Calculated properties

Crystal; System; Functional; Remark; Result
CH3N(CH2)CH2C(CH2)O adsorbed on Cu(111); -; rev-vdW-DF2; -; "d(C_ads–Cu_surf), shortest 2.03 Å; d(O_ads–Cu_surf), shortest 2.10 Å; d(N_ads–Cu_surf), shortest 2.10 Å; largest C-C bond length inside the adsorbate 1.52 Å; adsorbate C–O bond length 1.32 Å; largest C-N bond length inside the adsorbate 1.49 Å"
CO adsorbed on bare Cu2O(111); coverage 0.81 per nm², intact; r²SCAN+rVV10; "distant slab atoms move, so it may depend on the cell's size; the surface is metastable, as it has a lower form"; "length of the shortest adsorbate-to-surface C-Cu bond 1.78 Å; largest change in C-O bond length on adsorption 0.008 Å"